First-principles data

| Crystal | Space group | Functional | Proportion of κ<sub>L</sub> due to wave-like phonon tunnelling at 300 K (Boltzmann equation, r2SCAN) [%] | r2SCAN Boltzmann-transport lattice thermal conductivity anisotropy (highest/lowest direction) at 300 K | Lattice thermal conductivity along the least conductive direction at 300 K (BTE, r2SCAN) [W/(m·K)] | r2SCAN BTE mode-averaged phonon linewidth normalized by frequency at 300 K [%] | Mean κ<sub>lat</sub> at T = 300 K obtained by solving the phonon Boltzmann equation with r2SCAN force constants [W/(m·K)] |
|---|---|---|---|---|---|---|---|
| YBiO<sub>4</sub> | P2/c | Boltzmann equation in r2SCAN | 9.55 | 1.61 | 2.71 | 2.91 | 3.55 |